First-principles data

HISS gives a Si vacancy near the relaxed Si0.25Ge0.75(001)/SiO2 interface (2.4 Å into Si0.25Ge0.75 from interface no. 1, site having 2 Ge and 2 Si atoms as bonding partners) (remark: one site in one model; one charge is only metastable; the defect moves or rebonds away from this site; its rebonding leaves an atom further out short of a bond; not converged with the cell's size; the same calculation in HSE06 missed its lab check) a transition level above valence band of Si0.25Ge0.75 (-3/-4) of 1.23 eV.